Calculated properties

1. tetragonal CsN3 [I4/mcm]: r2SCAN volume 21.9 A^3/atom
2. Al₃CO₂ [#143]: r2SCAN+rVV10 volume 10.3 A^3/atom
3. Sn₈Sr [#164]: r2SCAN+rVV10 volume 34.2 A^3/atom
4. Sr3BiO5 [P1]: r2SCAN volume 18.0 A^3/atom
5. OsZrSi [#189]: r2SCAN volume 15.9 A^3/atom
6. MoCoNiS₄ [#156]: r2SCAN+rVV10 volume 15.4 A^3/atom
7. FeIr5 [Cmmm]: r2SCAN volume 13.9 A^3/atom
8. Sc₂SiAs [#63], no spin: r2SCAN volume 19.4 A^3/atom
9. Bi₂SiTe₅ [#2]: r2SCAN+rVV10 volume 34.0 A^3/atom
10. Sc₂Si₅Sb₃ [#8]: r2SCAN+rVV10 volume 24.3 A^3/atom
11. TaHf₂C [#129]: r2SCAN volume 16.6 A^3/atom
12. Cu₁₅K₁₃Te₁₄ [#143]: HSE06+D3 volume 26.5 A^3/atom